Computed values

[r2SCAN+rVV10] otherwise H-covered Si(001)-2×1, band of the wag of SiH2 bonded to C and Cl (one mode per cell) at the reacting site after the step SiH2Cl2(g) → SiH2Cl* + Cl* (at the two atoms of one dimer (bare Si and bare C)), 2.4 nm² cell (remark: the product may have lower forms): harmonic wavenumber = 892 cm-1, harmonic wavenumber with D in place of H = 672 cm-1